r2SCAN predicts that MgSc3S (space group Cmmm) has an enthalpy of formation of -0.8 eV atom⁻¹. rVV10 gives PtCoSe$_4$ (space group C2/m) an atomic volume of 20 Å³ per atom. HSE06 gives BaFeCoP2 (space group I-4m2) a N(E) within ~0.4 eV of E$_F$ of 0.287 states/eV per atom. WC predicts that Mg$_2$GeTe$_4$ (space group I$\bar{4}$2m) (remark: doubtful: the differences between the cells may be largely numerical noise or rounding) has a Hill-averaged shear modulus G$_H$ of 6.88 GPa, a Young's modulus (Voigt–Reuss–Hill average) of 18.80 GPa, an elastic tensor component C$_{11}$ of 38.40 GPa, an elastic tensor component C$_{12}$ of 14.97 GPa, an elastic tensor component C$_{13}$ of 21.90 GPa and an elastic tensor component C$_{33}$ of 22.89 GPa.